First-principles data

PBEsol run on rhombohedral LuLiH₂F₂ (space group R3m), P = 8 GPa finished: volume = 10.1 Å³/atom
PBE run on orthorhombic intermetallic FeNi₂ (space group Cmmm), -0.75% (100) biaxial strain finished: density of states within about 0.2 eV of the Fermi level = 0.837 states/eV per atom, spin polarisation near the Fermi level = -62.49 %, largest spin moment on one atom = 2.747 μB, energy relative to the unstrained cell = 1.104 meV/atom, mean in-plane stress, positive in tension = -1.840 GPa
LDA run on WMoO6 (space group P4cc), -1.6% biaxial strain in the (001) plane finished: volume = 12.4 Å³/atom
r2SCAN run on monoclinic magnesium zinc selenide (Mg₃ZnSe₄) (space group Cm) finished: hole mass (harmonic mean over directions) = 0.513 m_e